DFT results

tetragonal GeSi2 (I-4m2), +1% [001] uniaxial strain / PET-OMAD-S (machine-learned potential) / volume per atom 21 Å³/atom
Na2O (Fm-3m) / GGA-PBEsol / isotropic shear modulus μ (Hill approximation) 32.09 GPa / E_VRH 78.89 GPa / single-crystal elastic constant C11 107.8 GPa / single-crystal elastic constant C12 18.91 GPa / single-crystal elastic constant C44 25.75 GPa
orthorhombic Hf2ZrV (Imm2), -0.5% isotropic strain within the (001) plane / GGA-PBE / d_max from Hf to its first coordination shell 3.462 Å / perpendicular strain ε_⊥ along the (001) normal 0.676 %
tetragonal Li2MnCoAs2 (P-4m2), -0.8% [100] uniaxial strain / GGA-PBE (remark: doubtful) / volume per atom 15 Å³/atom